Simulation summary

MgBePH [P3m1] | RPA@r2SCAN | ΔH_f -0.42 eV per atom
Si4C3Ge [Pmm2, No. 25] | DFT (LDA) | volume per atom 12.1 Å^3/atom
Mo4CoNb [Cmmm, No. 65] | TM | total magnetic moment per atom 0.33 μ_B/atom
Pt5Mg [Cmmm, No. 65], under uniaxial strain of +1.5% in the [100] direction | DFT-HSE06 | calculated energy band gap 0.00 eV